Calculated properties

Crystal	System	Functional	Remark	Result
SiF3I* → SiF2I* + F* on the Si-terminated tetragonal WSi2(112) surface	-	harmonic transition-state theory on rev-vdW-DF2	this method missed its lab check on barriers	log₁₀ of the forward rate constant k_f (s⁻¹) at 200 °C 3.5; log₁₀ of the forward rate constant k_f (s⁻¹) at 300 °C 5.1; log₁₀ of the forward rate constant k_f (s⁻¹) at 400 °C 6.2; base-10 logarithm of the per-site reverse rate constant in s⁻¹ at 300 °C and unit coverages -4.9; log10 of the probability of reaction per surface impingement from the gas at 300 °C -8.2
reaction Ru(cymene)(chd)* → Ru(chd)* + cymene* on Ru(10-15)	chd: 1,3-cyclohexadiene, cymene: p-cymene	harmonic transition-state theory on rev-vdW-DF2	this method missed its lab check on barriers; the barrier may be far too high, as the path may not begin at the reactant's lowest pose	log₁₀ of the forward rate constant k_f (s⁻¹) at 200 °C 2.6; log₁₀ of the forward rate constant k_f (s⁻¹) at 300 °C 4.4; log₁₀ of the forward rate constant k_f (s⁻¹) at 400 °C 5.6; base-10 logarithm of the per-site reverse rate constant in s⁻¹ at 300 °C and unit coverages -0.6; log10 of the probability of reaction per surface impingement from the gas at 300 °C 0.0
the reaction AlF2* → AlF* + F* on Al-terminated γ-TiAl(110)	-	harmonic transition-state theory on optB88-vdW//rev-vdW-DF2	the same calculation in rev-vdW-DF2 missed its lab check on barriers	log₁₀ of the forward rate constant k_f (s⁻¹) at 200 °C 6.6; log₁₀ of the forward rate constant k_f (s⁻¹) at 300 °C 7.8; log₁₀ of the forward rate constant k_f (s⁻¹) at 400 °C 8.6; base-10 logarithm of the per-site reverse rate constant in s⁻¹ at 300 °C and unit coverages 11.1
CH3CHCH2(ads) → CH2CHCH2(ads) + H(ads) on the Co(0001) surface	-	harmonic transition-state theory on rev-vdW-DF2	this method missed its lab check on barriers	log₁₀ of the forward rate constant k_f (s⁻¹) at 200 °C 8.4; log₁₀ of the forward rate constant k_f (s⁻¹) at 300 °C 9.2; log₁₀ of the forward rate constant k_f (s⁻¹) at 400 °C 9.8; base-10 logarithm of the per-site reverse rate constant in s⁻¹ at 300 °C and unit coverages 5.6; log10 of the probability of reaction per surface impingement from the gas at 300 °C 0.0
carbon-depositing step CH3C* → CH3* + C* on the (211) face of rhodium	-	harmonic transition-state theory on optB88-vdW//rev-vdW-DF2	the same calculation in rev-vdW-DF2 missed its lab check on barriers	log₁₀ of the forward rate constant k_f (s⁻¹) at 200 °C -0.7; log₁₀ of the forward rate constant k_f (s⁻¹) at 300 °C 1.7; log₁₀ of the forward rate constant k_f (s⁻¹) at 400 °C 3.4; base-10 logarithm of the per-site reverse rate constant in s⁻¹ at 300 °C and unit coverages 2.3
reaction TiCp(NH)Cl* → TiCp(NH)* + Cl* on N/Ti-terminated TiN(100)	-	harmonic transition-state theory on optB88-vdW//rev-vdW-DF2	the same calculation in rev-vdW-DF2 missed its lab check on barriers	log₁₀ of the forward rate constant k_f (s⁻¹) at 200 °C 2.1; log₁₀ of the forward rate constant k_f (s⁻¹) at 300 °C 4.1; log₁₀ of the forward rate constant k_f (s⁻¹) at 400 °C 5.4; base-10 logarithm of the per-site reverse rate constant in s⁻¹ at 300 °C and unit coverages 10.3
Al(C2H5)2F* → Al(C2H5)2* + F* on the Al-terminated RuAl(100) surface	-	harmonic transition-state theory on r2SCAN+rVV10//rev-vdW-DF2	the same calculation in rev-vdW-DF2 missed its lab check on barriers	log₁₀ of the forward rate constant k_f (s⁻¹) at 200 °C 0.9; log₁₀ of the forward rate constant k_f (s⁻¹) at 300 °C 3.1; log₁₀ of the forward rate constant k_f (s⁻¹) at 400 °C 4.7; base-10 logarithm of the per-site reverse rate constant in s⁻¹ at 300 °C and unit coverages 10.9; log10 of the probability of reaction per surface impingement from the gas at 300 °C 0.0
the reaction Ta(N(CH3)2)(NH3)* → Ta(HN(CH3)2)(NH2)* on N-terminated ε-TaN(10-11)	-	harmonic transition-state theory on rev-vdW-DF2	this method missed its lab check on barriers	log₁₀ of the forward rate constant k_f (s⁻¹) at 200 °C 4.3; log₁₀ of the forward rate constant k_f (s⁻¹) at 300 °C 5.7; log₁₀ of the forward rate constant k_f (s⁻¹) at 400 °C 6.7; common logarithm of the rate constant of the back reaction in s⁻¹ at 300 °C 4.7
MoO(NH)Cl2* → MoO(NH)Cl* + Cl* on the Mo/N-terminated β-Mo2N(001) surface	-	harmonic transition-state theory on optB88-vdW//rev-vdW-DF2	the same calculation in rev-vdW-DF2 missed its lab check on barriers; the program warned about an electronic state	log₁₀ of the forward rate constant k_f (s⁻¹) at 200 °C 9.3; log₁₀ of the forward rate constant k_f (s⁻¹) at 300 °C 9.9; log₁₀ of the forward rate constant k_f (s⁻¹) at 400 °C 10.4; base-10 logarithm of the per-site reverse rate constant in s⁻¹ at 300 °C and unit coverages 12.0
reaction SiBr3I* → SiBr2I* + Br* on Si-terminated ZrSi2(021) (axes c < a < b)	-	harmonic transition-state theory on r2SCAN+rVV10//rev-vdW-DF2	the same calculation in rev-vdW-DF2 missed its lab check on barriers; the path may rise further; only an estimate, as no saddle converged	log₁₀ of the forward rate constant k_f (s⁻¹) at 200 °C 11.9; log₁₀ of the forward rate constant k_f (s⁻¹) at 300 °C 12.0; log₁₀ of the forward rate constant k_f (s⁻¹) at 400 °C 12.0; base-10 logarithm of the per-site reverse rate constant in s⁻¹ at 300 °C and unit coverages -4.9; log10 of the probability of reaction per surface impingement from the gas at 300 °C -0.1
CCN(ads) → C2(ads) + N(ads) on CoAl(110) with mixed Al/Co termination	-	harmonic transition-state theory on r2SCAN+rVV10//rev-vdW-DF2	the same calculation in rev-vdW-DF2 missed its lab check on barriers; the slab's lower magnetic state isn't used	log₁₀ of the forward rate constant k_f (s⁻¹) at 200 °C -3.3; log₁₀ of the forward rate constant k_f (s⁻¹) at 300 °C -0.7; log₁₀ of the forward rate constant k_f (s⁻¹) at 400 °C 1.2
decomposition of adsorbed Zn(acac) to adsorbed Zn and adsorbed acac on the (111) surface of nickel	acac: acetylacetonate	harmonic transition-state theory on RPBE//rev-vdW-DF2	-	log₁₀ of the forward rate constant k_f (s⁻¹) at 200 °C -3.6; log₁₀ of the forward rate constant k_f (s⁻¹) at 300 °C -1.0; log₁₀ of the forward rate constant k_f (s⁻¹) at 400 °C 0.9; base-10 logarithm of the per-site reverse rate constant in s⁻¹ at 300 °C and unit coverages 10.0
CH2CHC* → CH2* + CHC* on Co/Si-terminated CoSi(100) with 15.4 Si/nm² preadsorbed	simulation cell of 1.17 nm² in the surface plane	harmonic transition-state theory on r2SCAN+rVV10//rev-vdW-DF2	the same calculation in rev-vdW-DF2 missed its lab check on clean surfaces' barriers; the barrier may be too high, as the path starts above the reactants' lowest state; the slab's lower magnetic state isn't used	log₁₀ of the forward rate constant k_f (s⁻¹) at 200 °C -13.9; log₁₀ of the forward rate constant k_f (s⁻¹) at 300 °C -9.3; log₁₀ of the forward rate constant k_f (s⁻¹) at 400 °C -6.1
SiH3Cl(ads) → SiH2Cl(ads) + H(ads) on the Cu(111) surface	-	harmonic transition-state theory on optB88-vdW//rev-vdW-DF2	the same calculation in rev-vdW-DF2 missed its lab check on barriers	log₁₀ of the forward rate constant k_f (s⁻¹) at 200 °C 13.0; log₁₀ of the forward rate constant k_f (s⁻¹) at 300 °C 13.0; log₁₀ of the forward rate constant k_f (s⁻¹) at 400 °C 13.0; base-10 logarithm of the per-site reverse rate constant in s⁻¹ at 300 °C and unit coverages 9.0; log10 of the probability of reaction per surface impingement from the gas at 300 °C -0.8
Al(C2H5)(CH3)(ads) → Al(CH3)(ads) + C2H5(ads) on Al3Ti(110) with Al termination	-	harmonic transition-state theory on RPBE//rev-vdW-DF2	no saddle, as the path falls straight to the products	log₁₀ of the forward rate constant k_f (s⁻¹) at 200 °C 11.3; log₁₀ of the forward rate constant k_f (s⁻¹) at 300 °C 11.4; log₁₀ of the forward rate constant k_f (s⁻¹) at 400 °C 11.5; base-10 logarithm of the per-site reverse rate constant in s⁻¹ at 300 °C and unit coverages 10.1
I loss from SiI2N(C(CH3)(NCH3))(CH3)* to give SiIN(C(CH3)(NCH3))(CH3)* + I* on the Ni/Si-terminated (111) facet of NiSi	-	harmonic transition-state theory on optB88-vdW//rev-vdW-DF2	the same calculation in rev-vdW-DF2 missed its lab check on barriers	log₁₀ of the forward rate constant k_f (s⁻¹) at 200 °C 10.8; log₁₀ of the forward rate constant k_f (s⁻¹) at 300 °C 11.1; log₁₀ of the forward rate constant k_f (s⁻¹) at 400 °C 11.3; base-10 logarithm of the per-site reverse rate constant in s⁻¹ at 300 °C and unit coverages 7.6
CNH2* → CNH* + H* on C49 TiSi2(021) (Si-terminated, a < c < b setting)	-	harmonic transition-state theory on r2SCAN+rVV10//rev-vdW-DF2	the same calculation in rev-vdW-DF2 missed its lab check on barriers	log₁₀ of the forward rate constant k_f (s⁻¹) at 200 °C 2.8; log₁₀ of the forward rate constant k_f (s⁻¹) at 300 °C 4.7; log₁₀ of the forward rate constant k_f (s⁻¹) at 400 °C 6.0; base-10 logarithm of the per-site reverse rate constant in s⁻¹ at 300 °C and unit coverages 2.4
reaction Mo(Cp)* → Mo(cyclo[CCHCHCHCH])* + H* on Mo(110)	-	harmonic transition-state theory on RPBE//rev-vdW-DF2	the barrier may be too low, as DFT didn't follow the whole path	log₁₀ of the forward rate constant k_f (s⁻¹) at 200 °C 6.9; log₁₀ of the forward rate constant k_f (s⁻¹) at 300 °C 8.0; log₁₀ of the forward rate constant k_f (s⁻¹) at 400 °C 8.9; base-10 logarithm of the per-site reverse rate constant in s⁻¹ at 300 °C and unit coverages 4.7
the reaction N2H4* → 2 NH2* on Ir(211)	-	harmonic transition-state theory on RPBE//rev-vdW-DF2	-	log₁₀ of the forward rate constant k_f (s⁻¹) at 200 °C 12.8; log₁₀ of the forward rate constant k_f (s⁻¹) at 300 °C 12.9; log₁₀ of the forward rate constant k_f (s⁻¹) at 400 °C 13.1; base-10 logarithm of the per-site reverse rate constant in s⁻¹ at 300 °C and unit coverages -9.1; log10 of the probability of reaction per surface impingement from the gas at 300 °C 0.0
reaction TiCpCl3* → TiCpCl2* + Cl* on Si-terminated TiSi(210) (axes b < c < a)	-	harmonic transition-state theory on optB88-vdW//rev-vdW-DF2	the same calculation in rev-vdW-DF2 missed its lab check on barriers	log₁₀ of the forward rate constant k_f (s⁻¹) at 200 °C 11.5; log₁₀ of the forward rate constant k_f (s⁻¹) at 300 °C 11.7; log₁₀ of the forward rate constant k_f (s⁻¹) at 400 °C 11.9; base-10 logarithm of the per-site reverse rate constant in s⁻¹ at 300 °C and unit coverages 7.4; log10 of the probability of reaction per surface impingement from the gas at 300 °C 0.0
CH3N* → CH2N* + H* on the Si-terminated TaSi2(10-12) surface	-	harmonic transition-state theory on r2SCAN+rVV10//rev-vdW-DF2	the same calculation in rev-vdW-DF2 missed its lab check on barriers; the surface itself rearranges	log₁₀ of the forward rate constant k_f (s⁻¹) at 200 °C 3.2; log₁₀ of the forward rate constant k_f (s⁻¹) at 300 °C 4.9; log₁₀ of the forward rate constant k_f (s⁻¹) at 400 °C 6.1; base-10 logarithm of the per-site reverse rate constant in s⁻¹ at 300 °C and unit coverages 7.1
chlorine transfer from adsorbed SiCl3N(C(CH3)(NCH3))(CH3) to the Si-terminated (011) face of IrSi (axis order b < a < c) to form SiCl2N(C(CH3)(NCH3))(CH3)* + Cl*	-	harmonic transition-state theory on RPBE//rev-vdW-DF2	a lower, chelated state may have been missed; DFT didn't follow the whole path; the reactant is unbound in this method, so this means little	log₁₀ of the forward rate constant k_f (s⁻¹) at 200 °C 5.9; log₁₀ of the forward rate constant k_f (s⁻¹) at 300 °C 7.1; log₁₀ of the forward rate constant k_f (s⁻¹) at 400 °C 7.9
Ru(CO)4(a) → Ru(CO)3(a) + CO(a) on the (110) face of CsCl-prototype RuSi terminated by both Ru and Si	-	harmonic transition-state theory on r2SCAN+rVV10//rev-vdW-DF2	the same calculation in rev-vdW-DF2 missed its lab check on barriers; an earlier saddle may be higher; it probably has a faster way to split; no saddle was found on the path	log₁₀ of the forward rate constant k_f (s⁻¹) at 200 °C 9.3; log₁₀ of the forward rate constant k_f (s⁻¹) at 300 °C 10.0; log₁₀ of the forward rate constant k_f (s⁻¹) at 400 °C 10.6; base-10 logarithm of the per-site reverse rate constant in s⁻¹ at 300 °C and unit coverages 6.3; log10 of the probability of reaction per surface impingement from the gas at 300 °C 0.0
SiFI* → SiI* + F* on the Si-terminated NbSi2(10-12) surface	-	harmonic transition-state theory on r2SCAN+rVV10//rev-vdW-DF2	the same calculation in rev-vdW-DF2 missed its lab check on barriers; the surface itself rearranges	log₁₀ of the forward rate constant k_f (s⁻¹) at 200 °C 7.0; log₁₀ of the forward rate constant k_f (s⁻¹) at 300 °C 8.0; log₁₀ of the forward rate constant k_f (s⁻¹) at 400 °C 8.6